Computed values

When Te3SeO8 (Pm) is calculated with DFT (PBEsol) (remark: doubtful: it includes the strain energy of another functional's geometry), the ΔHf is -0.79 eV per atom.
We ran DFT-LDA on L12 Pt₃In (Pm3̄m) and found that its lowest zone-centre optic mode frequency (negative when imaginary) is 106.7 cm⁻¹.
When Pb₃SnO₆ (R3̄) is calculated with HSE06 hybrid DFT (remark: without LO-TO splitting), the top zone-centre optical mode is 694 cm⁻¹.
When LuScNb₂O₈ (I4̄m2) is calculated with M06-SX, the calculated electronic band gap is 6.00 eV.
When SrZn₂P₂ (P3̄m1) is calculated with DFT-LDA, the volume per atom is 19.3 Å³ per atom.
When CaAgSeCl (R-3m) (+3% biaxial strain in the (0001) plane) is calculated with DFT-LDA, the strain energy per atom is 6.497 meV per atom and the mean biaxial stress (tension positive) is 1.453 GPa.
We ran r²SCAN+SOC on Al3Tl2P3S3 (Pm) and found that its ΔHf is -0.56 eV per atom.
When vacancy-ordered double perovskite Cs2SnBr6 (Fm-3m) is calculated with HSE06 hybrid DFT, the calculated minimum direct band gap is 2.515 eV.
When Al₅N₂As₃ (I4̄m2) is calculated with r2SCAN meta-GGA, the hole effective mass mh* harmonically averaged over directions is 0.423 mₑ.
We ran r2SCAN meta-GGA on SrAuP (P6₃/mmc) and found that its density is 7.547 g/cm3, its average nearest-neighbour interatomic distance is 2.768 Å, its a-axis length is 4.346 Å, its lattice parameter c is 8.491 Å and its mean P-site bond distance (CN = 3) is 2.509 Å.
When Rb₂NaAgTiTe₄ (C222) is calculated with r2SCAN meta-GGA, the density is 4.190 g/cm3, the average nearest-neighbour interatomic distance is 2.961 Å, the a-axis length is 7.237 Å, the unit-cell parameter b is 14.72 Å, the lattice parameter c is 6.399 Å and the mean Te-site bond distance (CN = 3) is 2.826 Å.
We ran DFT (PBEsol) on ZnHgSeTe (Cm) and found that its Debye temperature from elastic wave velocities is 173.0 K.